Si₂Cl₆/fluorinated α-Al₂O₃(0001) (15.3 bridging F nm⁻²) (non-dissociative adsorption, θ = 0.73 nm⁻²) was studied in r2SCAN+rVV10, where its minimum non-bonding separation of adsorbate Cl from surface F equals 3.16 angstrom, its largest-magnitude change in Si-Si bond length on adsorption (signed) equals 0.029 angstrom and its largest-magnitude change in Si-Cl bond length on adsorption (signed) equals 0.004 angstrom.